First-principles data

- cubic WCr in Pm-3m: PET-OMat-S (machine-learned potential) V/N 13.9 Å³/atom
- orthorhombic Ti2TaVO8 in Imm2: MACE-MPA-0 (machine-learned potential) V/N 11.1 Å³/atom
- cubic Mg4TeS3O16 in P-43m: r2SCAN V/N 21.1 Å³/atom
- SnGe in C2/m: r2SCAN V/N 23.2 Å³/atom
- orthorhombic BaLaNO in Pca21: r²SCAN+rVV10 (remark: doubtful: it relaxed to a cell whose proportions differ from the given one's by over 8%) V/N 23.1 Å³/atom
- AgAu2Sn in Cmc21: HSE06 V/N 19.8 Å³/atom
- Sc8FeCu2 in C2/m: PBEsol V/N 19.2 Å³/atom
- monoclinic RbK2Tl3I6 in C2/m: TPSS V/N 47.3 Å³/atom
- tetragonal TiMo8 in I4/mmm: PBEsol V/N 15.3 Å³/atom
- monoclinic Sc6Ir3RhCu2 in Cm: SevenNet-0 (machine-learned potential) V/N 17.1 Å³/atom
- monoclinic HfSe3 (hafnium triselenide) in P21/m: rVV10 V/N 24.4 Å³/atom
- tetragonal Sc4Li3AgSe8 in I-4: PET-OMat-S (machine-learned potential) V/N 21.4 Å³/atom
- K2NiF4-type Sr2MoO4: r2SCAN V/N 14.0 Å³/atom
- orthorhombic Nb2Ni2GeSi in Pmc21: MACE-MPA-0 (machine-learned potential) V/N 14.1 Å³/atom
- Ni8CuAu2 in C2/m: EAM (force field) V/N 12.0 Å³/atom
- orthorhombic BaMgS2 in Pmmn: PBEsol V/N 24.7 Å³/atom
- orthorhombic Pd2Mn2PtNi2 in Amm2: r2SCAN (remark: not the ground state) V/N 13.7 Å³/atom
- rhombohedral MgHg3ZnTe5 in R3m: r2SCAN V/N 33.8 Å³/atom
- orthorhombic Co2Pt7 in Fmmm: MEAM (force field) V/N 14.4 Å³/atom
- tetragonal HfZr4Zn5 in P4/mmm: MACE-MPA-0 (machine-learned potential) V/N 18.4 Å³/atom
- tetragonal BeNaAgSnSe4 in I-4: PET-OMAD-S (machine-learned potential) V/N 24.7 Å³/atom
- orthorhombic Ba5Sr3Ca2Zn2 in Imm2: r2SCAN V/N 48.3 Å³/atom
- monoclinic Cu2SiSe3 in Cc: PET-OMAD-S (machine-learned potential) V/N 20.3 Å³/atom
- AgIn2SbTe2 in I-4m2: PBEsol V/N 33.6 Å³/atom